Simulation summary

When Co2GaAs [P2_1, No. 4] is calculated with SevenNet-l3i5 (machine-learned potential), the lowest optical phonon frequency at Γ (imaginary shown as negative) is 104.1 cm^-1.
When ordered Si0.5Ge0.5 [Pm, No. 6] is calculated with GGA-PBEsol, the calculated energy gap is 0.22 eV. In experiments on Si0.5Ge0.5 (alloy, amorphous), the optical gap is 1.45 eV (film, hydrogenated a-Si,Ge:H, about 50 at.% Ge, glow discharge, Tauc plot).
We ran MACE-MPA-0 (machine-learned potential) on a (110)-oriented surface of gupeiite (Fe3Si) (d_slab = 7.8 Å) and found that its surface energy per unit area is 2.16 J/m².
We ran revPBE+D3(BJ) on MgZn5O6 [C2] and found that its calculated energy gap is 1.23 eV.